First-principles data

r²SCAN+rVV10 with HSE06 band edges predicts that a film of In (101) on ZrO<sub>2</sub> (100) (polar orthorhombic hafnia type) has an n-type Schottky barrier of 1.33 eV.
r²SCAN+rVV10 with HSE06 band edges predicts that the I4/mmm In (001)/P4<sub>2</sub>/mnm MgF<sub>2</sub> (100) contact (remark: this method failed a lab check: a barrier's change between two metals on one substrate) has an n-type Schottky barrier of 1.96 eV and a p-type Schottky barrier of 7.68 eV.
r²SCAN with HSE06 band edges predicts that Hf<sub>3</sub>Si<sub>2</sub>/BAs (001) (remark: this method failed a lab check: a barrier's change between two contacts on one III–V crystal; this method failed a lab check: a barrier's change between two nitrides or other such compounds on Si or Ge) has an n-type Schottky barrier of 1.40 eV and a p-type Schottky barrier of 0.361 eV.
r²SCAN+rVV10 with HSE06 band edges predicts that the Cmcm Zr<sub>3</sub>AlN (021)/P4<sub>2</sub>/mnm GeO<sub>2</sub> (110) contact (remark: this method failed a lab check: a barrier's change between two metals on one substrate) has an n-type Schottky barrier of -0.0868 eV and a p-type Schottky barrier of 3.84 eV.